HSE06 hybrid DFT gives F_C in monoclinic boron carbide (Cm) (substitutional site 2a, coordination number 4 with B ligands, mean bond length at the site 1.56 Å) a nearest-neighbor F-B distance (charge state +1) of 1.47 angstrom, a fluorine displacement from the lattice site in the +1 charge state of 0.70 angstrom, a nearest-neighbor F-B distance (charge state -1) of 1.34 angstrom and a fluorine displacement from the lattice site in the -1 charge state of 0.99 angstrom.